{"compound": "Li3Ti7Ir7Cu3Ga3Sb4", "space_group": "R3, rhombohedral", "method": "r2SCAN meta-GGA", "calculated density [g/cm3]": 10.41, "decomposition energy ΔEd (compound minus competing phases) [meV/atom]": 120, "cohesion energy [eV/atom]": 5.02}